Computed values

crystal  symmetry  case  theory  remark  result
cubic NbAg3S4  P-43m  silver-on-niobium antisite defect, at the chemical potential limit most favorable to the defect  r2SCAN+rVV10 with HSE06 band edges  further charges may be stable  formation energy E_f of the defect with charge -4 for a Fermi level at the top of the valence band 11.24 eV
defect-spinel Al2S3  -  fluorine dopant on a sulfur site, Wyckoff position 16h (0, 0.01, 0.08), at the chemical potential limit most favourable to the defect  r2SCAN with HSE06 band edges  -  formation energy E_f of the defect with charge +1 for a Fermi level at the top of the valence band -0.96 eV; formation energy E_f of the defect with charge 0 for a Fermi level at the top of the valence band 1.58 eV; formation energy E_f of the defect with charge -1 for a Fermi level at the top of the valence band 4.79 eV
orthorhombic Ta3N5  Cmcm  carbon dopant on a tantalum site, 8f site at (0, 0.13, 0.56), in equilibrium with the host's decomposition products  r2SCAN with HSE06 band edges  -  formation energy E_f of the defect with charge +3 for a Fermi level at the top of the valence band 2.48 eV; formation energy E_f of the defect with charge +2 for a Fermi level at the top of the valence band 4.22 eV; formation energy E_f of the defect with charge +1 for a Fermi level at the top of the valence band 4.97 eV; formation energy E_f of the defect with charge -1 for a Fermi level at the top of the valence band 5.95 eV
orthorhombic Ba4B2ON4  Cmce  barium vacancy, 8f site at (0, 0.19, 0.31), most favorable growth conditions for the defect  r2SCAN with HSE06 band edges  -  formation energy E_f of the defect with charge +4 for a Fermi level at the top of the valence band 2.01 eV; formation energy E_f of the defect with charge +3 for a Fermi level at the top of the valence band 2.38 eV; formation energy E_f of the defect with charge +1 for a Fermi level at the top of the valence band 3.30 eV; formation energy E_f of the defect with charge -2 for a Fermi level at the top of the valence band 6.22 eV